First-principles data

At the r2SCAN level, a pair made of a C interstitial defect and Sb at a substitutional site (C_{i}–Sb_{Si}) in Si-I shows an Eb ((Sb_{Si}–C_{i})[+2] formed from Sb_{Si}[+1] + C_{i}[+1], > 0 is attractive) of 0.01 eV, an Eb ((Sb_{Si}–C_{i})[+1] formed from Sb_{Si}[+1] + C_{i}[0], > 0 is attractive) of 0.30 eV and an Eb ((Sb_{Si}–C_{i})[0] formed from Sb_{Si}[+1] + C_{i}[-1], > 0 is attractive) of 0.63 eV. According to HSE06, a pair made of a Se-for-As substitution and a N-for-As substitution (Se_{As}–N_{As}) in cubic GaAs has an Eb (p-type limit, EF = Ev, > 0 is attractive) of 0.03 eV, an Eb (EF = Ev + Eg/2, > 0 is attractive) of 0.03 eV and an Eb (neutral pair from neutral constituents, > 0 is attractive) of 0.03 eV. At the HSE06 level, a pair made of a Ta-for-Hf substitution and a C-for-O substitution (Ta_{Hf}–C_{O}) in monoclinic HfO2 (P2_1/c) shows an Eb (EF = Ev + Eg/2, > 0 is attractive) of 0.92 eV, an Eb (n-type limit, EF = Ec, > 0 is attractive) of -0.13 eV and an Eb (neutral pair from neutral constituents, > 0 is attractive) of 2.69 eV. According to r2SCAN, a sulfur divacancy (V_{S}–V_{S}) in 2H-WS2 (P6_3/mmc) (remark: v_S–v_S(-2) has its parts in two layers) has an Eb ((V_{S}–V_{S})[-2] formed from V_{S}[-1] + V_{S}[-1], > 0 is attractive) of -0.06 eV.